HfZr$_2$S$_6$ (P$\bar{3}$1m, trigonal); LDA; theoretical energy band gap 0.8 eV
A15 Ta$_3$Au, (001) biaxial strain, ε = +0.5%; HSE06; theoretical energy band gap 0.0 eV [measured: unstrained Ta3Au (A15, Pm-3n): band gap = 0 eV (a metal, no gap)]
stannite Cu2CdSnSe4 (I-42m); HSE06; theoretical energy band gap 0.7 eV [measured: band gap = 0.94 eV (stannite, direct)]
RbAg$_2$AuS$_2$ (C2/m, monoclinic); r²SCAN+rVV10; theoretical energy band gap 1.8 eV
YGeNO2 (Imma); r2SCAN; theoretical energy band gap 2.1 eV
La$_2$S$_2$Se (Immm, orthorhombic); HSE06; theoretical energy band gap 3.0 eV
CsRhSe$_2$ (P$\bar{3}$m1, trigonal); HLE17; theoretical energy band gap 1.2 eV
K4Na4SOSe2 (I4mm); Hartree-Fock; theoretical energy band gap 8.2 eV
Si$_4$C$_3$Ge (I$\bar{4}$2m, tetragonal), ε_[110] = +0.5%, uniaxial; vdW-DF3-opt2 (remark: doubtful: the gap is so narrow that the bands may be crossed or inverted); theoretical energy band gap 0.1 eV
InSb (Cmcm, orthorhombic), (010) biaxial strain, ε = +1.2%; r²SCAN+D3(BJ); theoretical energy band gap 0.0 eV [measured: unstrained InSb (cubic, F-43m): band gap = 0.18 eV (300 K)]
SrAgAuAl$_3$ (P6$_3$/mmc, hexagonal); HSE06; theoretical energy band gap 0.0 eV
Zr$_2$GaP (R$\bar{3}$m, rhombohedral); HSE06; theoretical energy band gap 0.0 eV
Pb$_3$SnSeTe$_3$ (P4/mmm, tetragonal); HSEsol (remark: doubtful: the gap is so narrow that the bands may be crossed or inverted); theoretical energy band gap 0.0 eV
NbRh$_2$ (Cmmm, orthorhombic); HSE06; theoretical energy band gap 0.0 eV
Hf$_2$Sn (Cmmm, orthorhombic); HSEsol; theoretical energy band gap 0.0 eV
TiMo$_2$B$_4$ (Immm, orthorhombic); HSEsol; theoretical energy band gap 0.0 eV
CaRhAl (P$\bar{6}$2m, hexagonal); HSE06; theoretical energy band gap 0.0 eV
TiTaAl (P63/mmc); MS2; theoretical energy band gap 0.0 eV
Pb$_8$SSe$_3$Te$_4$ (R$\bar{3}$m, rhombohedral); HSE06; theoretical energy band gap 0.9 eV
RbY$_2$CsS$_4$ (P$\bar{6}$m2, hexagonal); HSE06; theoretical energy band gap 3.3 eV
Ba$_2$Sr$_3$CaO$_6$ (C2/m, monoclinic); PBEsol; theoretical energy band gap 2.2 eV
Ru$_2$Al (P$\bar{3}$m1, trigonal); HISS (remark: not the ground state); theoretical energy band gap 0.0 eV
CsK$_2$TlCl$_4$ (P2/m, monoclinic), (001) biaxial strain, ε = +2.4%; r2SCAN; theoretical energy band gap 4.5 eV
Zr$_4$V$_2$CN$_5$ (P3m1, trigonal); LDA; theoretical energy band gap 0.0 eV